DFT results

zinc-blende SiGe in F4̄3m, B interstitial, an ordered alloy, charge 0, spin 1/2, about Cs symmetry, nucleus: Ge with 1 B at 1.98 Å and 2 Si at 2.32 Å, with the most spin | DD-PBE0 on HSE06 geometries (remark: this charge is never the stable one; the isotropic part lacks core polarization) | a_iso(⁷³Ge): -55.0 MHz | anisotropic ⁷³Ge hyperfine coupling constant b (A∥ = a + 2b): -19.6 MHz